At the PBEsol level, the Ca-Rh-Zn compound Ca2Rh3Zn [R-3m, rhombohedral] shows a lattice parameter a of 5.384 Å, a lattice parameter c of 12.42 Å, a D_calc of 7.260 g/cm³ and a mean distance to the closest neighbouring atom of 2.733 Å.
According to r2SCAN, AlGa6AsSb6 [Imm2, orthorhombic] has a lattice parameter a of 4.293 Å, a b of 30.06 Å, a lattice parameter c of 6.063 Å, a D_calc of 5.309 g/cm³ and a mean distance to the closest neighbouring atom of 2.600 Å.